When Y₂Pd₄GaAl₃ (P4̄m2) is calculated with r²SCAN, the colour CIELAB (L*) is 83, the colour CIELAB (a*) is 4, the colour CIELAB (b*) is 16 and the colour CIELAB (C*) is 17.
We ran r²SCAN on La₂Cu₅Ga (Cmcm) and found that its colour CIELAB (L*) is 79, its colour CIELAB (a*) is 5, its colour CIELAB (b*) is 2 and its colour CIELAB (C*) is 5.
We ran r²SCAN+rVV10 on Ce₃TiSb₅ (P6₃/mcm) and found that its colour CIELAB (L*) is 76, its colour CIELAB (a*) is 0.00, its colour CIELAB (b*) is 2 and its colour CIELAB (C*) is 2.
We ran r²SCAN on TaNbSi₂Sb₂ (P4mm) and found that its colour CIELAB (L*) is 75, its colour CIELAB (a*) is 0.00, its colour CIELAB (b*) is -6 and its colour CIELAB (C*) is 6.
We ran r²SCAN on La₃Pd (Pnma) and found that its colour CIELAB (L*) is 85, its colour CIELAB (a*) is 0.00, its colour CIELAB (b*) is 9 and its colour CIELAB (C*) is 9.
We ran r²SCAN on Pt₅Ag₂Zn (I4/mmm) and found that its colour CIELAB (L*) is 85, its colour CIELAB (a*) is 0.00, its colour CIELAB (b*) is 1 and its colour CIELAB (C*) is 1.
When Ba₃Cu₆Ga₅ (Immm) is calculated with r²SCAN, the colour CIELAB (L*) is 79, the colour CIELAB (a*) is 0.00, the colour CIELAB (b*) is 8 and the colour CIELAB (C*) is 8.
When Sr₂ZnIn₄Ga₃ (P4̄m2) is calculated with r²SCAN, the colour CIELAB (L*) is 82, the colour CIELAB (a*) is -1, the colour CIELAB (b*) is -1 and the colour CIELAB (C*) is 1.
We ran r²SCAN on Zr₈C₂O (C2/m) and found that its colour CIELAB (L*) is 76, its colour CIELAB (a*) is -1, its colour CIELAB (b*) is 2 and its colour CIELAB (C*) is 2.
When Ti₂TaNb (F4̄3m) is calculated with r²SCAN, the colour CIELAB (L*) is 74, the colour CIELAB (a*) is 2, the colour CIELAB (b*) is 0.00 and the colour CIELAB (C*) is 2.
When Sr₂CaAg₂ (P4/mbm) is calculated with r²SCAN, the colour CIELAB (L*) is 84, the colour CIELAB (a*) is 3, the colour CIELAB (b*) is 3 and the colour CIELAB (C*) is 4.
When Ba₃Ag₂Bi₄ (C2/m) is calculated with r²SCAN+rVV10, the colour CIELAB (L*) is 72, the colour CIELAB (a*) is 0.00, the colour CIELAB (b*) is -4 and the colour CIELAB (C*) is 4.